DFT results

Crystal; Symmetry; System; Functional; Remark; Result; experimental value
Mo(110) slab with a p(2×1) array of O adatoms in threefold-coordinated hollows (½ monolayer); -; "C atom (bonded to H, C and N; one of 2 alike) of intact adsorbed 1,3-dimethylimidazol-2-ylidene, surface concentration Γ = 0.89 nm⁻²"; r2SCAN ΔSCF on r2SCAN+rVV10 geometries; not checked against measurements; "core-level C 1s binding-energy shift (relative to C bonded to H, C and N in gaseous IMe, after adding the adsorbate-free surface's work function) 0.03 eV; initial-state part of the C 1s shift (relative to C bonded to H, C and N in gaseous IMe, after adding the adsorbate-free surface's work function) 2.02 eV; final-state (screening) part of the C 1s shift (relative to C bonded to H, C and N in gaseous IMe, after adding the adsorbate-free surface's work function) -1.99 eV"; -
orthorhombic PtSi; Pnma; -; RPBE; the lattice has imaginary phonons at 295 K in one or more functionals; "lattice constant a 5.6894 Å; lattice constant b 3.6476 Å; lattice constant c 6.0218 Å"; a = 5.93 Å (oP8, on the paper's own axes)
an adatom of W on free-standing monolayer WSe2 (2H) under 2% biaxial tension; -; -; r2SCAN+rVV10; -; most stable charge with Fermi level in mid gap 0.00 e; -
SiCl2OCH(CH2N(CH3)2)(CH3)_ad → dmap_ad + SiCl2_ad at the (111) surface of NiSi2 (Si-terminated); -; dmap: 1-dimethylamino-2-propoxide; RPBE//rev-vdW-DF2; not checked against measurements; reaction energy (each species adsorbed separately) 0.04 eV; -
polar orthorhombic (Pca21) HfO2 with Er on 6.25% of the cation sites and compensating vacancies on 1.56% of the O sites; -; stress-free, one quasi-random Hf30Er2O63 cell, uniform polarization reversal through the tetragonal structure; r²SCAN; "not checked against measurements; the tetragonal structure is distorted"; "switching barrier 65.9 meV per formula unit; energy of the reversed state relative to the start, with the dopants left in place 15.5 meV per formula unit; spontaneous polarization (half the charge switched along c) 47.7 μC/cm²"; -
P at the Σ3 (111)[1-10] symmetric tilt grain boundary in fcc Cu; -; one solute atom per 0.66 nm²; r²SCAN; this method missed its lab check; segregation energy from a substitutional site in bulk Cu (negative if bound) (most stable site) -0.03 eV; -
reaction cyclo[C(CH2CH3)CH2CH2CHCH]* → EtCpH* + H* on Co/Si-terminated CoSi2(110); -; EtCpH: 1-ethylcyclopentadiene; harmonic transition-state theory on rev-vdW-DF2; this method missed its lab check on barriers; "log10 of the forward rate constant in s⁻¹ (200 °C) 6.9; log10 of the forward rate constant in s⁻¹ (300 °C) 7.9; log10 of the forward rate constant in s⁻¹ (400 °C) 8.6; log10 of the backward rate constant in s⁻¹ (300 °C, per site at unit coverages) 7.5"; -
SiH3N(CH3)2 adsorbed on Si/Ti-terminated C54-TiSi2(131) (axes a < b < c); -; -; rev-vdW-DF2; "this method missed its lab check on binding energies; some starts fell apart, so it may be short-lived"; "harmonic free energy of adsorption at 10 Pa (200 °C) -0.45 eV; harmonic free energy of adsorption at 10 Pa (300 °C) -0.17 eV; harmonic free energy of adsorption at 10 Pa (400 °C) 0.11 eV"; -
gaseous Se(hmds)2; -; hmds: bis(trimethylsilyl)amido; PBE0-D3(BJ); -; "dipole moment 0.34 D; HOMO energy -5.78 eV; calculated HOMO-LUMO gap 5.38 eV; zero-point energy 1204.4 kJ/mol; standard entropy at 298 K 841 J/(mol K); harmonic wavenumber of the strongest infrared band 867 cm-1"; -
beta-Si3N4; P63/m; C on Si's site next to Ge on Si's site, charge 0, Cs symmetry, local vibrational mode: the highest of 4, mostly of atoms other than the defect's C, in a phonon gap; r²SCAN; -; "share of the mode's kinetic energy (on an N 1.56 Å from the defect's C) 0.30; share of the mode's kinetic energy (on an N 1.54 Å from the defect's C, the higher in share of 2 such) 0.14; share of the mode's kinetic energy (on an N 1.54 Å from the defect's C, the lower in share of 2 such) 0.14; share of the mode's kinetic energy (on a nearby N, the higher in share of 2 such) 0.07; share of the mode's kinetic energy (on a nearby N, the lower in share of 2 such) 0.06; share of the mode's kinetic energy (on the defect's C) 0.03"; -
AlN (000-1) surface, 2×2, Al adatoms, otherwise adsorbate-free; -; "reaction H2(g) → H* + H* (dissociative adsorption; H goes to the Al adatom and H to the N rest atom) at an adatom and the nearest rest atom (bare Al and bare N), surface cell area 1.00 nm²"; RPBE//r2SCAN+rVV10; not checked against measurements; "adsorption energy before reaction (negative if bound) -0.04 eV; reaction energy (from the separated reactants to the product) -2.34 eV"; -
non-crystalline HfO2 with 6.7 surface OH groups per square nanometer; -; "reaction [C2H3O2]* + Hf(NEtMe)4 → NEtMe* + [C2H3O2]Hf(NEtMe)3* (Hf(NEtMe)4 = tetrakis(ethylmethylamido)hafnium) at a full inhibitor layer of acetic acid (bound by AcOH + OH* → C2H3O2* + H2O; 6.7 per nm²), less one molecule per cell,, cell footprint 1.19 nm², gas pressure set to 10 Pa"; transition-state theory on HSE06-D3(BJ)//r2SCAN+rVV10; "not checked against measurements; an unconfirmed saddle; crowded by its periodic images; one patch of a glass that a learned potential made; with estimated vibrations"; log10 of the rate constant of the reaction from the adsorbed state in s⁻¹ (250 °C) -6.6; -
AlN, layered hexagonal, buckling suppressed by constraint, Y dopant on 33.3% of cation sites; -; 0 GPa, Al32Y16N48 quasirandom supercell, single configuration; r2SCAN+rVV10; -; "mean Bader charge of Al 2.49 e; mean Bader charge of Y 1.96 e; mean Bader charge of N -2.31 e"; -
the gas-phase dissociative ionization e⁻ + SnH2(PMe3) → SnH2 + PMe3⁺ + 2 e⁻; -; -; B2GP-PLYP-D3(BJ)//ωB97X-D3(BJ); not checked against measurements; thermochemical threshold energy at 0 K 8.95 eV; -
lithium–selenium neutral-atom pair in isolation; -; pair energy minus the sum of the isolated-atom energies, lowest state found; scalar-relativistic r2SCAN; not checked against measurements; "interaction energy (0.1 Å apart) 7176.5 eV; interaction energy (0.125 Å apart) 4988.9 eV; interaction energy (0.15 Å apart) 3616.8 eV; interaction energy (0.2 Å apart) 2060.6 eV; interaction energy (0.25 Å apart) 1278.5 eV; interaction energy (0.3 Å apart) 853.0 eV"; -
NH2⁻ formation from HfCl(NH2) by gas-phase DEA with loss of neutral HfCl; -; -; PBE0-D3(BJ)//ωB97X-D3(BJ); "not checked against measurements; the spin-orbit correction may lower a closed shell slightly too much"; thermochemical threshold energy at 0 K 3.98 eV; -
aqueous Si(CH3)2(CH2OC(O)(C(CH3)(=CH2)))-OCH2CH3; -; starting structure, before any attack on the bond at the dash; ωB97M-V/SMD//B3LYP-D4; -; "Si-O Wiberg bond order (bond to the leaving group) 0.74; intrinsic atomic orbital charge on the central Si 1.57 e; intrinsic atomic orbital charge on the leaving O -0.75 e; HOMO energy -9.720 eV; LUMO energy (may be a diffuse state) 0.772 eV"; -
bare W(110); -; butanal adsorbed, 1.13 nm² cell; RPBE//r2SCAN+rVV10; not checked against measurements; molecular adsorption energy (negative if bound) -1.06 eV; -
O-precovered Ru(0001) (0.25 ML, hcp sites, 2×2); -; "C atom (in CH3; bonded to 3 H, and to Ru of the surface; one of 2 alike) of reacted InMe3 (split into CH3In (on Ru) and 2 × CH3 (on Ru)), surface concentration Γ = 0.99 nm⁻²"; PBEsol ΔSCF on r2SCAN+rVV10 geometries; "its lab check passed, but had no case like this; other products may be lower"; core-level C 1s binding energy (from the Fermi level, calibrated to one measured line) 282.70 eV; -
partially F-substituted Si(111):Cl (one Cl per top Si atom, 7.8 Cl nm⁻² exchanged for F); -; removal of one surface atom as SiF2(g), surface unit cell of 1.15 nm²; rev-vdW-DF2//r2SCAN+rVV10; "not checked against measurements; an upper bound"; removal energy (at the easiest site found, with any ligands taken from the surface) 4.36 eV; -
PtHg; P4/mmm; r2SCAN structure; LAK + Boltzmann transport with a constant relaxation time; "the same calculation in r2SCAN missed its lab check on Hall coefficients for a constant mean free path; the mean Hall coefficient's sign depends on the scattering that is assumed"; "ordinary weak-field Hall coefficient at 295 K (negative if electron-like) (field along a) -0.494 ×10⁻¹⁰ m³/C; ordinary weak-field Hall coefficient at 295 K (negative if electron-like) (field along c) 1.13 ×10⁻¹⁰ m³/C; ordinary weak-field Hall coefficient at 295 K (negative if electron-like) (averaged over directions) 0.047 ×10⁻¹⁰ m³/C"; -
the gas-phase dissociation GaH(OH)2 → Ga(OH)2 + H; -; -; CCSD(T)//ωB97X-D3(BJ); not checked against measurements; bond dissociation energy at 0 K 3.44 eV; -
the aqueous equilibrium [Al(H2O)6]³⁺ + P2O7⁴⁻ ⇌ [Al(HP2O7)(OH)(H2O)3]⁻ + 2 H2O; -; ligand, in any protonation state: pyrophosphate; ωB97M-V/C-PCM//B3LYP-D4 with no outer waters; the same calculation in ωB97M-V/SMD missed its lab check; log10 of the binding constant at 25 °C 73.1; -
Σ3 (110) twist grain boundary in rock-salt TiN; -; -; r²SCAN; not checked against measurements; work of separation 3.19 J/m²; -